Simulation summary

AgSF$_6$ (Fm$\bar{3}$m, no. 225) / rSCAN (remark: doubtful: it includes the strain energy of another functional's geometry) / enthalpy of formation -1.4 eV per atom
ZnInGaZrN$_4$ (Pm, no. 6) / HSE / bulk modulus 152 GPa
Li$_2$TlAsS$_4$ (I$\bar{4}$2m, no. 121) / DFT-LDA / enthalpy of formation -0.7 eV per atom
Mg$_3$HgSe$_2$Te$_2$ (R3m, no. 160) / r²SCAN / V/N 30 Å3/atom
Ga2AlB2As5 (Cm) / GGA-PBEsol / lowest Γ-point phonon frequency excluding acoustic modes (imaginary reported as negative) 60.69 cm^-1
Mg$_2$ZnS$_3$ (P$\bar{3}$m1, no. 164) / GGA-PBEsol / enthalpy of formation -1.2 eV per atom
Co$_4$NiAu (P4/mmm, no. 123) / PBEsol+SOC / net spin moment 1.2 μB per atom
Mg2LuAs2 (P-3m1, trigonal) / HSE / calculated E$_{gap}$ 0.0 eV
Hf2Ru3Ni (R-3m) / GGA-PBEsol / enthalpy of formation -0.4 eV per atom
3C-silicon carbide, +1% biaxial strain in the (111) plane, other dimensions held / r²SCAN / lowest Γ-point phonon frequency excluding acoustic modes (imaginary reported as negative) 776.2 cm^-1
BaSrW$_2$O$_8$ (I$\bar{4}$, no. 82) / GGA-PBEsol / calculated E$_g$^dir 4.531 eV
Ti3S2Se3Te (P3m1) / GGA-PBEsol / DOS within ~0.2 eV of E$_F$ 0.373 states/eV per atom